Simulation summary

Calculations on an O atom (bonded to 2 In and 1 Ga; 3.31 Å from the defect) at interstitial H (charge -1; as a hydroxyl; nearest metals In at 2.6 Å, Zn at 2.7 Å, In at 2.7 Å, Ga at 3.0 Å and Ga at 3.1 Å) in amorphous InGaZnO4 of low density (4.75 g/cm³) with DFT (r2SCAN) (remark: not checked against measurements; a learned potential made the glass; metals trap two of the electrons, and in HSE06 such forms are almost never as stable as charge +1; without the cell's charged background, about 0.2 eV higher per unit of positive charge; with the core hole its sign may differ) yield an initial-state ΔBE(O 1s) vs. the O mean in the defect-free film of -0.07 eV and a change in the atom's initial-state O 1s binding energy on introducing the defect of -0.24 eV.